First-principles data

At the PBE+D3(BJ) level, a sheet of InGaSeTe in R3m (4 layers) shows a mean nearest-neighbour distance of 2.635 Å, a vertical height h between the lowest and highest atoms of 30.02 Å and a mean layer spacing of 8.265 Å.
At the GGA-PBEsol level, a (100) film of Ga<sub>4</sub>Na (thickness ≈ 8 Å, Si substituted for the outermost Ga) shows a mean nearest-neighbour distance of 2.635 Å, a vertical height h between the lowest and highest atoms of 6.450 Å and a nearest-neighbor distance between a substituted site and the rest of the film of 2.468 Å.
According to GGA-PBEsol, the (11-20) surface of wurtzite CdTe in P63mc (9.2 Å film) has a mean nearest-neighbour distance of 2.754 Å, a film thickness (nucleus to nucleus) of 7.288 Å and a shortest interatomic distance of 2.736 Å.
According to GGA-PBEsol, the (11-20) surface of Tl in P63/mmc (8.6 Å film) has a mean nearest-neighbour distance of 3.273 Å, a film thickness (nucleus to nucleus) of 6.464 Å and a shortest interatomic distance of 3.232 Å.
According to GGA-PBE, the (11-20) surface plane of BeO<sub>2</sub>Zn in P3m1, trigonal (film 4.5 angstroms in thickness) has a mean nearest-neighbour distance of 1.668 Å, a film thickness (nucleus to nucleus) of 3.224 Å and a shortest interatomic distance of 1.537 Å.
According to PBE+D3(BJ), a sheet of CdI2-type I<sub>2</sub>Mg (layer number N = 1) has a mean nearest-neighbour distance of 2.918 Å, a vertical height h between the lowest and highest atoms of 3.365 Å and an a-axis length of 4.130 Å.
At the r²SCAN level, the (010) surface plane of LiNa<sub>2</sub>O<sub>6</sub>Rh<sub>3</sub> in C2/m, monoclinic (film 14.1 angstroms in thickness) shows a mean nearest-neighbour distance of 2.079 Å, a film thickness (nucleus to nucleus) of 12.62 Å and a shortest interatomic distance of 1.971 Å.
According to GGA-PBEsol, the (110) surface plane of MgMnN<sub>2</sub> in I-42d, tetragonal (film 6.4 angstroms in thickness) (remark: doubtful) has a mean nearest-neighbour distance of 1.791 Å, a film thickness (nucleus to nucleus) of 5.109 Å and a shortest interatomic distance of 1.643 Å.